First-principles data

Calculations on an O-site vacancy paired with Si replacing Zr in monoclinic ZrO2 (charge -1, spin 1/2, on the O site with 3 Zr at a mean 2.09 Å, about C1 symmetry, nucleus: Zr with 7 O at 2.04 to 2.29 Å, 3.41 Å from the atom with the most spin) with r2SCAN on HSE06 geometries yield a quadrupole coupling eQVzz/h of ⁹¹Zr of -21.1 MHz and a net spin on the atom (in its Voronoi cell) of 0.013 electrons.